formula	symmetry	system	experiment	theory	remark	result
Ho3CrO6	R-3	-	-	DFT-r2SCAN	without scattering by spins	BTE-calculated LTC along the a axis at 300 K using r2SCAN 13.81 W/(m K); b-axis κ_l at T = 300 K obtained by solving the BTE with the r²SCAN functional 13.81 W/(m K); c-axis lattice thermal conductivity at 300 K from the Boltzmann transport equation with r2SCAN 11.12 W/(m K); κ_L (avg., isotopically pure, 300 K, r2SCAN-BTE) 12.92 W/(m K); maximum directional lattice thermal conductivity at 300 K from the Boltzmann transport equation with r2SCAN 13.81 W/(m K)
Bi2ZnB2O7	Pba2	-	static permittivity = 36.8 (orthorhombic, single crystal, 298 K, component eps11, constant stress)	DFT-r2SCAN	-	ε(0) 19.8
Ta2Cr	I4/mmm	(103) surface	-	r²SCAN+rVV10	-	work function 4.78 eV
trigonal Cr2S3(2-1-14) slab	-	-	-	DFT-r2SCAN	-	γ_surf 0.80 J m⁻²
Zr5Sb3O	P63/mcm	-	-	DFT-r2SCAN	-	B_0 132 GPa
rhombohedral Te1 Y2 Zn1	#166	spin-orbit: if heavy	-	the bands' velocities (r²SCAN, with PBEsol's spin-orbit correction)	-	ω_p (r2SCAN + SOC correction, if any) 3.35 eV
orthorhombic Ir1 Ti1 Zr1	#74	-	-	DFT-r2SCAN	-	ΔH_f -0.84 eV/atom
CaB2C2	I4/mcm	-	-	r²SCAN+rVV10	-	density ρ 2.72 g/cm³; energy relative to competing phases -80 meV/atom; cohesive energy 6.49 eV/atom
rhombohedral Bi3 Te4	#166	-	-	r²SCAN+rVV10	-	average volume per atom 34.7 Å³/atom
beta-MgMoO4	-	-	-	r²SCAN0	-	ε_inf 2.99; frequency of the lowest-lying optic mode at the zone centre 44 cm⁻¹; highest optical phonon frequency for q → 0 including the nonanalytic term 1073 cm⁻¹
pyrochlore Y2Ge2O7	#227	-	-	DFT-HSE06	-	phonon thermal conductivity along a at 300 K from the BTE with HSE06 force constants 6.54 W/(m K); lattice contribution to the thermal conductivity along b at 300 K (Boltzmann transport, HSE06 hybrid functional) 6.54 W/(m K); HSE06 lattice thermal conductivity κ_lat in the c direction at 300 K from the phonon Boltzmann equation 6.54 W/(m K); Λ at κ_cum/κ_L = 0.5 (HSE06 phonon BTE, 300 K) 50.7 nm; κ_L,avg (300 K, isotopically pure, BTE, HSE06) 6.57 W/(m K); relative weight of the four-phonon channel in the scattering of phonons that carry heat, from HSE06-based Boltzmann transport at 300 K 9.8 %
orthorhombic Au1 Cs3 Sn4	#59	-	-	DFT-r2SCAN	-	maximum directional lattice thermal conductivity at 300 K from the Boltzmann transport equation with r2SCAN 0.61 W/(m K)
K2NiF4-type Sr2MnO4	-	-	-	DFT-r2SCAN	-	ΔH_f -2.77 eV/atom
orthorhombic Er1 I1 Te1	#59	-	-	r²SCAN+rVV10	-	B_0 23 GPa
Sr3Pd2Au3	P-62m	-	-	DFT-r2SCAN	-	density ρ 9.05 g/cm³; energy relative to competing phases 43 meV/atom; cohesive energy 3.69 eV/atom; DOS at the Fermi level 0.44 per eV per atom
orthorhombic Mg2 S2 Se1 Zn1	#36	-	-	Boltzmann equation in r²SCAN+rVV10	-	ratio of coherence conductivity κ_c to total lattice thermal conductivity κ_L at 300 K (BTE with the r2SCAN functional) 1.35 %; lattice thermal conductivity anisotropy ratio κ_max/κ_min at 300 K (BTE, r2SCAN) 1.23; smallest principal value of the lattice thermal conductivity tensor at 300 K from the Boltzmann transport equation with r²SCAN 10.15 W/(m K); r2SCAN Boltzmann-equation mean phonon linewidth relative to frequency at 300 K 1.02 %; lattice thermal conductivity (κ_xx + κ_yy + κ_zz)/3 at 300 K (r2SCAN, BTE) 11.11 W/(m K)
Bi6TeO12	R-3	-	-	HSE06+D3	-	theoretical minimum direct band gap 3.89 eV; density ρ 9.11 g/cm³; energy relative to competing phases 0 meV/atom
cubic Mo7 Tc1	#229	-	-	DFT-r2SCAN	-	magnetization M 0.00 Bohr magnetons per atom
orthorhombic Pr1 Si1	#62	-	-	a calculation of the electrons' pair interaction (RPA screening on LDA's bands, with Morel-Anderson retardation)	-	Coulomb pseudopotential μ* for a phonon energy of 25 meV 0.13
cubic Hg3 Mg1 Te4(100) slab	#215	-	-	DFT-r2SCAN	-	γ_surf 0.14 J m⁻²
tetragonal Cd1 Mg1 Te4 Zn2	#121	-	-	HSEsol	-	ε(0) 9.3
trigonal Au1 Ni1 Sn2	#164	-	-	Ziman's formula (on r²SCAN's electron-phonon coupling, with PBEsol's spin-orbit correction)	-	temperature coefficient of the phonon-limited resistivity at 300 K (r2SCAN, with any spin-orbit correction) 0.349 % per K
trigonal Al1 C1 N1 Si1	#156	-	-	Boltzmann equation in the hybrid HSE06	-	ratio of coherences' conductivity κ_C to total lattice thermal conductivity at 300 K (Boltzmann equation, HSE06) 0.02 %; max-to-min anisotropy ratio of the phonon thermal conductivity at 300 K from HSE06 BTE calculations 1.46; min. principal κ_L (300 K, BTE, HSE06) 240.47 W/(m K); average phonon linewidth-to-frequency ratio at 300 K from the Boltzmann transport equation with HSE06 0.19 %; HSE06-BTE ⟨κ_l⟩ at 300 K 313.65 W/(m K); average lattice thermal conductivity at 300 K for a grain size of 20 nm (HSE06) 30.1 W/(m K)
hexagonal Ga1 Hf2 N1	#194	-	-	Boltzmann equation in r²SCAN+rVV10	without scattering by electrons; metallic, and in good metals electrons carry most of the heat; the lattice part leaves out scattering by electrons, so may be too high	Wiedemann–Franz estimate of the electron thermal conductivity in r2SCAN at 300 K 33.00 W/(m K); lattice thermal conductivity anisotropy ratio κ_max/κ_min at 300 K (BTE, r2SCAN) 1.42; smallest principal value of the lattice thermal conductivity tensor at 300 K from the Boltzmann transport equation with r²SCAN 10.22 W/(m K); mean phonon thermal conductivity κ_ph at 300 K calculated using r2SCAN with van der Waals corrections 13.1 W/(m K)
cubic Nb11 W5	#221	-	-	Eliashberg theory (on r²SCAN's linear response, with PBEsol's spin-orbit correction)	-	ξ_0 (clean limit, r2SCAN + any SOC correction) 107 nm; λ⟨ω²⟩ (r2SCAN, with any SOC correction) 244 meV²; ω_log (r2SCAN, with any SOC correction) 14.1 meV
Ti3Mo3B4	Amm2	(010) surface	-	DFT-r2SCAN	-	γ_surf 3.35 J m⁻²
Ba2TiOF6	Cc	-	-	r²SCAN+U+rVV10, without spin-orbit coupling, averaged at 300 K, over all directions	-	direction-averaged hole mass 2.88 m_0
monoclinic Al2 Ge3 Y2(001) slab	#12	-	-	DFT-r2SCAN	-	work function 4.53 eV
monoclinic Cd1 Ga1 La1	#12	-	-	DFT-PBEsol	-	resistivity of a square wire of width 8 nm at 300 K 77.5 μΩ cm
TiAl3-type NbGa3	-	-	-	linear response in PBEsol	-	electron-phonon mass enhancement parameter λ 0.12
orthorhombic Al1 Ba1 La1 O4	#19	-	-	r²SCAN, Reuss's bound at 300 K	-	Reuss bulk modulus K_R at 300 K (r2SCAN) 106.7 GPa
orthorhombic O6 Rb1 Te2 Y1	#62	-	-	DFT-HSE06	-	theoretical E_gap 4.29 eV